First-principles data

compound	space group	case	theory	result	observed
NbSnS2	P6_3/mmc	-	r2SCAN+rVV10	photon-energy span of the optically clear window above the lowest-lying plasmon mode 0.00 eV; width of the energy window where the principal components of Re ε differ in sign 0.68 eV; C* 8; L* 68; a* (+ red, − green) 7; color coordinate b* -4	-
B3 beryllium telluride	-	-	HSE06	calculated smallest direct gap 4.49 eV; calculated electronic band gap E_g with SOC included 2.38 eV	smallest direct gap = 4.1 eV (zinc blende, 300 K, optical reflection), band gap = 2.8 eV
LiH2SeI	Pmma	-	HSE06	calculated smallest direct gap 4.54 eV	-
AuSb6	R-3	-	r2SCAN	average volume per atom 27.2 Å^3/atom	-
thallium oxychloride	R-3m	-	an optimally tuned hybrid (PBE-based)	optimally tuned short-range exact-exchange fraction 30.3 %; mean-square spread of the Wannier orbital chosen for optimal tuning 1.80 Å²	-
PdNa2Te2	Cmc2_1	gap: own, wavelength: 2000, thickness: 500	r2SCAN	calculated absorption onset offset E_onset − E_g 0.53 eV; calculated E_P at the smallest direct gap 0.91 eV; spread of the absorption onset energy E_onset between polarisations 0.13 eV; linear absorption coefficient at a wavelength of 2000 nm 0.00 per μm; theoretical maximum solar cell efficiency for a film 500 nm thick 14.2 %	-
PtW	P4/mmm	-	r2SCAN	net magnetization 0.00 Bohr magnetons per atom	-
alpha-mercurous molybdate	C2/c	-	HSE06	calculated E_g 2.59 eV	-